formula	space group	system	functional	volume [Å³ per atom]
Tl₂ZnSnSe₄	I-42m	-	PBEsol	26
Hg₄P₆N₁₂S	I-43m	-	PBEsol	13
Si₃Sb₄	C2/m	at 7.5 gigapascals	PBEsol	20
Ir₃CuZn₄	Cmcm	-	SevenNet-0 (machine-learned potential)	14